Calculated properties

compound  space group  case  method  remark  result
MoTaS2Se2  P-6m2  -  PBE+D3(BJ)  -  density of states within about 0.2 eV of the Fermi level 0.451 states/eV per atom
HfSnS4  Cmmm  +1.5% uniaxial strain along [100]  optB88-vdW  -  density of states within about 0.2 eV of the Fermi level 0.070 states/eV per atom
FeMnNi₃Pd₃  No. 38  +3% biaxial strain parallel to (001), zero out-of-plane strain  RPBE  -  density of states within about 0.2 eV of the Fermi level 0.773 states/eV per atom; spin polarisation near the Fermi level -56.44 %; largest spin moment on one atom 3.852 μB; energy relative to the unstrained cell 22.00 meV/atom; mean in-plane stress, positive in tension 8.237 GPa
AlP₂Sb  No. 160  -  BLYP  doubtful  density of states within about 0.2 eV of the Fermi level 0.080 states/eV per atom
InSb  P4/mmm  -  DFT-PBEsol  -  density of states within about 0.2 eV of the Fermi level 0.552 states/eV per atom
AsBrSn₂  No. 38  pressurized to 0.5 GPa  DFT (LDA)  doubtful  density of states within about 0.2 eV of the Fermi level 0.200 states/eV per atom
Ge₂MgSb₄Sn  No. 8  -  DFT-PBE  -  density of states within about 0.2 eV of the Fermi level 0.372 states/eV per atom
GeN₂Zn  No. 187  using the ZnSiN₂ cell parameters  PBE+D3(BJ)  -  density of states within about 0.2 eV of the Fermi level 0.274 states/eV per atom; mean Fermi velocity 4.250 10⁵ m/s
NbWS4  P-6m2  on the lattice of NbWSe4  optB86b-vdW  -  density of states within about 0.2 eV of the Fermi level 0.487 states/eV per atom
AsCuSe₂  No. 115  -  AM05  doubtful: it relaxed to a cell whose proportions differ from the given one's by over 8%  density of states within about 0.2 eV of the Fermi level 0.217 states/eV per atom; mean Fermi velocity 3.036 10⁵ m/s; energy relative to the R3m structure 0.20 meV/atom
L12 Ni₃Pt  -  -  DFT-PBEsol  -  density of states within about 0.2 eV of the Fermi level 1.604 states/eV per atom; spin polarisation near the Fermi level -65.22 %; shear modulus (Hill average) 104.2 GPa; Young's modulus (Hill average) 272.7 GPa; elastic constant C11 324.2 GPa; elastic constant C12 194.5 GPa
Co₃RuSi₄  No. 146  -2% biaxial strain parallel to (0001)  DFT-PBE  -  density of states within about 0.2 eV of the Fermi level 0.526 states/eV per atom; spin polarisation near the Fermi level -39.00 %; largest spin moment on one atom 0.284 μB; energy relative to the unstrained cell 11.30 meV/atom; mean in-plane stress, positive in tension -8.025 GPa